r2SCAN meta-GGA run on YPt2GeSi (P4/nmm, tetragonal) finished: 400–700 nm absorption cross section per volume of a sphere in water in the small-particle limit = 22 μm²/μm³, 700–1350 nm absorption cross section per volume of a sphere in water in the small-particle limit = 6.3 μm²/μm³
r2SCAN meta-GGA run on PuGe3 (Pm-3m, cubic) finished: 400–700 nm absorption cross section per volume of a sphere in water in the small-particle limit = 10 μm²/μm³, 700–1350 nm absorption cross section per volume of a sphere in water in the small-particle limit = 2.5 μm²/μm³
r2SCAN meta-GGA run on Na3PtH4 (Cmcm) finished: 400–700 nm absorption cross section per volume of a sphere in water in the small-particle limit = 35 μm²/μm³, 700–1350 nm absorption cross section per volume of a sphere in water in the small-particle limit = 5.0 μm²/μm³
r2SCAN meta-GGA run on Ca2PtSi3 (Fmmm, orthorhombic) finished: 400–700 nm absorption cross section per volume of a sphere in water in the small-particle limit = 12 μm²/μm³, 700–1350 nm absorption cross section per volume of a sphere in water in the small-particle limit = 8.5 μm²/μm³
r2SCAN meta-GGA run on TiAu4 (Immm, orthorhombic) finished: 400–700 nm absorption cross section per volume of a sphere in water in the small-particle limit = 11 μm²/μm³, 700–1350 nm absorption cross section per volume of a sphere in water in the small-particle limit = 5.2 μm²/μm³
r²SCAN+rVV10 run on La4RhTe2Se (P2/m, monoclinic) finished: 400–700 nm absorption cross section per volume of a sphere in water in the small-particle limit = 12 μm²/μm³, 700–1350 nm absorption cross section per volume of a sphere in water in the small-particle limit = 11 μm²/μm³
r2SCAN meta-GGA run on LaPd4Te2 (P42/mnm, tetragonal) finished: 400–700 nm absorption cross section per volume of a sphere in water in the small-particle limit = 17 μm²/μm³, 700–1350 nm absorption cross section per volume of a sphere in water in the small-particle limit = 5.1 μm²/μm³
r2SCAN meta-GGA run on Lu3SnC (Pm-3m, cubic) finished: 400–700 nm absorption cross section per volume of a sphere in water in the small-particle limit = 13 μm²/μm³, 700–1350 nm absorption cross section per volume of a sphere in water in the small-particle limit = 4.2 μm²/μm³